| Formula | Case | Theory | Remark | Result |
|---|---|---|---|---|
| amorphous 3:1:2 indium-gallium-zinc oxide | O atom (bonded to 4 In at 2.14 to 2.31 Å), melt-quench model no. 1, without defects | LAK on r2SCAN geometries | such values missed their lab check; a learned potential made the glass; the sign means little, as η is near 1 | C_Q(¹⁷O) -2.24 MHz |
| reduced-density amorphous InGaZnO₄ (ρ = 5.24 g cm⁻³) | O atom (bonded to 2 In and 1 Ga at 1.83 to 2.18 Å), melt-quench model no. 5, without defects | DFT-r2SCAN | such values missed their lab check; a learned potential made the glass | C_Q(¹⁷O) 5.76 MHz; quadrupolar asymmetry parameter η_Q 0.32 |
| amorphous-phase Ga₂O₃ | O atom (bonded to 3 Ga; 3.47 Å from the defect) at an O vacancy (charge 0; the missing O was bonded to 3 Ga; nearest metals Ga at 1.5 Å, Ga at 1.7 Å, Ga at 2.0 Å, Ga at 2.8 Å and Ga at 3.1 Å) | DFT-r2SCAN | such values missed their lab check; a learned potential made the glass | C_Q(¹⁷O) -4.37 MHz; quadrupolar asymmetry parameter η_Q 0.64 |
| amorphous Ga-Zn oxide (Ga:Zn = 1:2) | O atom (bonded to 1 Ga and 2 Zn; 3.23 Å from the defect) at an O vacancy (charge 0; the missing O was bonded to 4 Zn; nearest metals Zn at 1.5 Å, Zn at 1.5 Å, Zn at 1.8 Å, Ga at 2.9 Å and Zn at 3.0 Å) | DFT-r2SCAN | such values missed their lab check; a learned potential made the glass | C_Q(¹⁷O) 6.04 MHz; quadrupolar asymmetry parameter η_Q 0.71 |
| amorphous In-Ga-Zn oxide (In:Ga:Zn = 1:3:2) | O atom (bonded to 1 In, 1 Ga and 1 Zn at 1.87 to 2.12 Å), defect-free, quenched sample 1 | HSE06 on r2SCAN geometries | such values missed their lab check; a learned potential made the glass | C_Q(¹⁷O) 4.47 MHz |
| amorphous 2:1:1 indium-gallium-zinc oxide | O atom (bonded to 2 In and 1 Ga; 2.76 Å from the defect) at interstitial H (charge -1; as H on metal; nearest metals Zn at 1.7 Å, In at 2.0 Å, Ga at 2.7 Å, In at 3.2 Å and In at 3.3 Å) | HSE06 on r2SCAN geometries | such values missed their lab check; a learned potential made the glass; usually not the lowest form at this charge | C_Q(¹⁷O) 5.03 MHz |
| amorphous-phase In₂O₃ | O atom (neighbours In at 2.12 Å (which has 6 O), In at 2.19 Å (6 O), In at 2.22 Å (6 O), In at 2.30 Å (6 O); 2.67 Å from the defect) at interstitial H (charge -1; as H on metal; nearest metals In at 1.8 Å, In at 2.0 Å, In at 2.2 Å, In at 3.0 Å and In at 3.4 Å) | DFT-r2SCAN | such values missed their lab check; a learned potential made the glass; usually not the lowest form at this charge; includes a lasting rearrangement of the glass | C_Q(¹⁷O) 2.61 MHz; quadrupolar asymmetry parameter η_Q 0.57 |
| amorphous In-Zn oxide (In:Zn = 1:3) | O atom (bonded to 1 In and 3 Zn; 3.79 Å from the defect) at interstitial H (charge -1; as H on metal; nearest metals Zn at 1.6 Å, Zn at 1.8 Å, Zn at 1.8 Å, Zn at 2.5 Å and Zn at 3.3 Å) | HSE06 on r2SCAN geometries | such values missed their lab check; a learned potential made the glass; usually not the lowest form at this charge | C_Q(¹⁷O) -2.27 MHz |
| amorphous In-Ga-Zn oxide (In:Ga:Zn = 10:1:1) | O atom (bonded to 3 In and 1 Ga; 3.80 Å from the defect) at an O vacancy holding two H (charge 0; as two H on metals; the missing O was bonded to 4 In; nearest metals In at 2.1 Å, In at 2.2 Å, In at 2.3 Å, In at 2.3 Å and In at 3.4 Å) | DFT-r2SCAN | such values missed their lab check; a learned potential made the glass | C_Q(¹⁷O) -1.47 MHz; quadrupolar asymmetry parameter η_Q 0.57 |
| amorphous In-Ga oxide (In:Ga = 1:1) | O atom (bonded to 2 In and 2 Ga at 1.96 to 2.31 Å), defect-free, quenched sample 2 | LAK on r2SCAN geometries | such values missed their lab check; a learned potential made the glass | C_Q(¹⁷O) -0.63 MHz |
| amorphous 1:4:1 indium-gallium-zinc oxide | O atom (bonded to 3 Ga; 2.71 Å from the defect) at interstitial H (charge -1; as H on metal; nearest metals Zn at 1.6 Å, Ga at 1.8 Å, Ga at 2.7 Å, Ga at 3.4 Å and Ga at 3.4 Å) | LAK on r2SCAN geometries | such values missed their lab check; a learned potential made the glass; usually not the lowest form at this charge | C_Q(¹⁷O) 6.35 MHz |
| amorphous 1:2:1 indium-gallium-zinc oxide | O atom (bonded to 3 Ga; 3.87 Å from the defect) at an O vacancy (charge 0; the missing O was bonded to 3 In; nearest metals In at 1.8 Å, In at 2.0 Å, In at 2.6 Å, Ga at 3.4 Å and Ga at 4.0 Å) | DFT-r2SCAN | such values missed their lab check; a learned potential made the glass; includes a lasting rearrangement of the glass | C_Q(¹⁷O) 6.01 MHz; quadrupolar asymmetry parameter η_Q 0.37 |
| amorphous 4:2:3 indium-gallium-zinc oxide | O atom (bonded to 1 In and 1 Ga; 2.94 Å from the defect) at an O vacancy (charge 0; the missing O was bonded to 2 In, 1 Ga and 1 Zn; nearest metals In at 1.7 Å, Zn at 1.9 Å, In at 2.5 Å, Ga at 2.6 Å and Zn at 3.5 Å) | HSE06 on r2SCAN geometries | such values missed their lab check; a learned potential made the glass; it may ionize in a larger cell | C_Q(¹⁷O) 5.18 MHz |
| amorphous 2:1:3 indium-gallium-zinc oxide | O atom (bonded to 3 In and 1 Ga; to 2 In and 1 Ga without the defect; 2.68 Å from the defect) at an O vacancy holding two H (charge 0; as two H on metals; the missing O was bonded to 1 In, 1 Ga and 2 Zn; nearest metals Ga at 1.9 Å, Zn at 2.1 Å, Zn at 2.1 Å, In at 2.4 Å and Zn at 3.3 Å) | LAK on r2SCAN geometries | such values missed their lab check; a learned potential made the glass; the sign means little, as η is near 1 | C_Q(¹⁷O) 2.96 MHz |
| amorphous In-Ga-Zn oxide (In:Ga:Zn = 4:1:1) | O atom (bonded to 2 In and 2 Zn; 2.94 Å from the defect) at an O vacancy holding one H (charge -1; as H on metal; the missing O was bonded to 3 In and 1 Ga; nearest metals In at 1.6 Å, In at 1.7 Å, In at 2.5 Å, In at 3.3 Å and In at 3.4 Å) | LAK on r2SCAN geometries | such values missed their lab check; a learned potential made the glass; it may ionize in a larger cell; metals trap two of the electrons, and in HSE06 such forms are almost never as stable as charge +1 | C_Q(¹⁷O) -1.86 MHz |
| amorphous 3:1:1 indium-gallium-zinc oxide | O atom (bonded to 2 In and 2 Zn at 2.00 to 2.21 Å), melt-quench model no. 4, without defects | LAK on r2SCAN geometries | such values missed their lab check; a learned potential made the glass | C_Q(¹⁷O) 2.30 MHz |